DFT results

* diamond (carbon), Mg–vacancy pair (V_C–Mg_C), charge -3, spin 1/2, about Ci symmetry, nucleus: C with 4 C at 1.53 to 1.55 Å, 4.45 Å from the atom with the most spin, mean of 2 alike: r²SCAN on HSE06 geometries net unpaired spin inside the atomic Voronoi polyhedron 0.010 electrons
* aqueous species CaBr(H2O)6⁺, capped-octahedral geometry, singlet state: ωB97M-V/SMD//B3LYP-D4 with no outer waters energy of the highest occupied molecular orbital -9.231 eV, lowest unoccupied molecular orbital (LUMO) energy (state may be diffuse) 0.339 eV, continuum solvation energy -342.1 kJ mol⁻¹, dipole moment in the center-of-mass frame 17.78 D
* aluminum (Fm-3m), S randomly substituted for Al, c = 12.0/100 per lattice site: DFT-PBEsol (remark: the lattice partly rebuilt itself on relaxing; a cell changed shape, which a film might not allow) root-mean-square displacement of atoms from their ideal lattice positions 0.52 Å, maximum principal strain relative to the perfect crystal at equal volume, in any cell, ±2 percentage points 4.1 %
* anatase TiO2 (I41/amd), Y on Ti's site next to Y on Ti's site, charge -1, spin 1/2, about C1 symmetry: PBEsol on HSE06 geometries total spin population on the O atoms 1.04 electrons, total spin population on the Ti atoms -0.04 electrons, total spin population on the Y atoms 0.00 electrons
* cobalt precursor CCTBA adsorbed on a clean copper (111) surface, intact molecule, surface coverage 0.67 nm^-2: r²SCAN+rVV10 (remark: partly dissociated, with a bond stretched by over 18%) Φ(with adsorbate) − Φ(without adsorbate) 0.03 eV
* Si_Al defect near the interface between amorphous Al2O3 and the amorphous SiO2 beneath it, 1.7 Å into the amorphous Al2O3 from interface 2, at a site bonded to 4 O, Fermi level at the VBM of amorphous Al2O3, against Si and fcc Al: HISS (remark: one site in one model; includes a wider rearrangement of the stack; not converged with the cell's size; an unsure charge correction; a hybrid's energy for a metal is a doubtful reference; not checked against measurements) formation energy of the defect with charge q = -1 7.74 eV
* free-standing defect-free H-phase MoS2 monolayer with one In adatom, at 6% biaxial tensile strain, as-landed position, N_sheet = 81 with PBC: HSE06+rVV10 on r²SCAN+rVV10 geometries (remark: the spin state depends on the k-mesh) highest occupied eigenvalue aligned to the electrostatic vacuum potential on the atom's side -5.28 eV, LUMO level, with the atom-side vacuum level as zero -4.82 eV
* the fourth transition state in the aqueous cleavage of the Si-N bond of Si(NH2)2-NH in the ring Si(NH2)2NH(SiH2NH)3 (a cluster model of silicon nitride) by HF with H3O⁺, 3 further explicit waters, etchant at 1 mol/L, its parts already together, associative path; at this point: Si-F forms: B3LYP-D4/C-PCM Si-N bond distance (bond to the leaving group) 1.933 Å, abs(ν_imag) 114 cm-1, forming Si–F bond distance 2.580 Å, angle of the bond being formed to the leaving-group bond 83 degrees